The reaction [C4H9S]* + MoCl5 → Cl* + [C4H9S]MoCl4 at a full inhibitor layer of butanethiol (bound by BuSH → C4H9S* + H*; 4.4 per nm²) on bare Pnma-NiSi(010) (b < a, c) (1.13 nm² supercell, gas pressure 10 Pa) was studied in transition-state theory on r2SCAN+rVV10 (remark: not checked against measurements; each molecule is taken to wait as the bound ion; from a constrained structure, not a true saddle; the adsorbed precursor is ionized, so this holds only at about one per cell; the products lie above the transition state; the slab has a lower form; with estimated vibrations), where its activation energy for reaction out of the adsorbed state from the Arrhenius equation at 400 °C equals 1.32 eV, its log10 of the attempt frequency for reaction from the adsorbed state in s⁻¹ at 400 °C equals 12.5 and its common logarithm of the forward reaction rate coefficient (per second, from the adsorbed state) at 400 °C equals 2.6.